At the r2SCAN+rVV10 level, cubic TmAu(100)/monoclinic arsenic telluride (201) (remark: this method failed a lab check: work of separation) shows a work of separation per unit area of 2.72 J/m2.

According to r2SCAN+rVV10, a cobalt aluminide (110)/magnesium fluoride (101) (rutile structure) stack (remark: this method failed a lab check: a work of adhesion's change between two substrates) has an interface separation energy of 0.52 J/m2, a W_ad (capped at 2γ_metal) of 0.52 J/m2 and a Young's contact angle of 144 degrees.

According to r2SCAN+rVV10, a gold(111)/magnesium tungstate (010) (wolframite structure) stack (remark: this method failed a lab check: a work of adhesion's change between two substrates) has an interface separation energy of 0.52 J/m2, a W_ad (capped at 2γ_metal) of 0.52 J/m2 and a Young's contact angle of 125 degrees.

According to r2SCAN+rVV10, orthorhombic Na2PtO2(001)/cubic lead telluride (100) has a work of separation per unit area of 0.70 J/m2, a shortest nearest-neighbour distance across the interface of 2.78 Å and an interface dipole Δ of -1.66 eV.

According to r2SCAN+rVV10, Fm-3m RbI(110) on P21/c ZnAs2(100) has a work of separation per unit area of 0.32 J/m2, a shortest nearest-neighbour distance across the interface of 2.82 Å and an interface dipole Δ of -1.17 eV.

At the r2SCAN+rVV10 level, P4/nmm CaHI(001) on F-43m GaSb(100) shows a work of separation per unit area of 0.19 J/m2, a shortest nearest-neighbour distance across the interface of 3.63 Å and an interface dipole Δ of -0.22 eV.

According to r2SCAN+rVV10, P63mc InN(11-20) on P-3m1 BaMg2P2(10-11) has a work of separation per unit area of 1.39 J/m2, a shortest nearest-neighbour distance across the interface of 2.00 Å and an interface dipole Δ of 1.57 eV.

At the r2SCAN+rVV10 level, a nickel monoaluminide (110)/tin dioxide (100) (rutile structure) stack (remark: the interface didn't stay intact; this method failed its lab check) shows an interface separation energy of 2.11 J/m2, a W_ad (capped at 2γ_metal) of 2.11 J/m2 and a Young's contact angle of 87 degrees.